Computed values

formula & space group & theory & net spin moment [μB/atom] \\
\hline
rhombohedral K$_{3}$Au$_{12}$Si$_{4}$ & R3m & r2SCAN meta-GGA & 0.00 \\